First-principles data

Compound & Symmetry & Theory & Theoretical band gap [eV] \\
\hline
Pt3Ge4 & C2/m & r2SCAN & 0.00 \\
La6MgCu2 & Immm & r2SCAN & 0.00 \\
Ba3Ga2Ge4O14 & P321 & HSE06 & 4.28 \\
LiBaInO$_{3}$ & No. 11 & HSE06 & 4.28 \\